Computed values

With r2SCAN meta-GGA, we obtain for Sr2Ir4InSn3 [#115] a reflectance at a wavelength of 450 nm of 50 %, a reflectance at a wavelength of 550 nm of 56 %, a reflectance at a wavelength of 633 nm of 56 % and a reflectance at a wavelength of 650 nm of 57 %.
With r2SCAN meta-GGA, we obtain for Ta5Si3N [#193] a reflectance at a wavelength of 450 nm of 45 %, a reflectance at a wavelength of 550 nm of 54 %, a reflectance at a wavelength of 633 nm of 59 % and a reflectance at a wavelength of 650 nm of 59 %.
Calculations on CoNiP6 [#12] with r2SCAN meta-GGA yield a reflectance at a wavelength of 450 nm of 51 %, a reflectance at a wavelength of 550 nm of 48 %, a reflectance at a wavelength of 633 nm of 44 % and a reflectance at a wavelength of 650 nm of 43 %.
Calculations on LaYRh4 [F-43m] with r2SCAN meta-GGA yield a reflectance at a wavelength of 450 nm of 56 %, a reflectance at a wavelength of 550 nm of 59 %, a reflectance at a wavelength of 633 nm of 69 % and a reflectance at a wavelength of 650 nm of 68 %.
Calculations on Ba3Au2In7 [R-3m] with r2SCAN meta-GGA yield a reflectance at a wavelength of 450 nm of 59 %, a reflectance at a wavelength of 550 nm of 61 %, a reflectance at a wavelength of 633 nm of 65 % and a reflectance at a wavelength of 650 nm of 65 %.
With r2SCAN meta-GGA, we obtain for ordered Cu3Sn0.5Ge0.5 [#25] a reflectance at a wavelength of 450 nm of 60 %, a reflectance at a wavelength of 550 nm of 55 %, a reflectance at a wavelength of 633 nm of 51 % and a reflectance at a wavelength of 650 nm of 50 %.
With r2SCAN meta-GGA, we obtain for Ca4Zn3Si [#25] a reflectance at a wavelength of 450 nm of 44 %, a reflectance at a wavelength of 550 nm of 54 %, a reflectance at a wavelength of 633 nm of 63 % and a reflectance at a wavelength of 650 nm of 65 %.
With r2SCAN meta-GGA, we obtain for LaMgAg4Zn2 [#166] a reflectance at a wavelength of 450 nm of 56 %, a reflectance at a wavelength of 550 nm of 70 %, a reflectance at a wavelength of 633 nm of 74 % and a reflectance at a wavelength of 650 nm of 75 %.
Calculations on Pd2PtBi4 [#12] with r2SCAN+rVV10 yield a reflectance at a wavelength of 450 nm of 61 %, a reflectance at a wavelength of 550 nm of 68 %, a reflectance at a wavelength of 633 nm of 72 % and a reflectance at a wavelength of 650 nm of 72 %.
Calculations on Ca5Ni6Ge6 [Im-3m] with r2SCAN meta-GGA yield a reflectance at a wavelength of 450 nm of 40 %, a reflectance at a wavelength of 550 nm of 54 %, a reflectance at a wavelength of 633 nm of 49 % and a reflectance at a wavelength of 650 nm of 47 %.
Calculations on Au2PtIn [#123] with r2SCAN meta-GGA yield a reflectance at a wavelength of 450 nm of 48 %, a reflectance at a wavelength of 550 nm of 51 %, a reflectance at a wavelength of 633 nm of 50 % and a reflectance at a wavelength of 650 nm of 50 %.
With r2SCAN meta-GGA, we obtain for HfV6Ge6 [#191] a reflectance at a wavelength of 450 nm of 45 %, a reflectance at a wavelength of 550 nm of 47 %, a reflectance at a wavelength of 633 nm of 50 % and a reflectance at a wavelength of 650 nm of 51 %.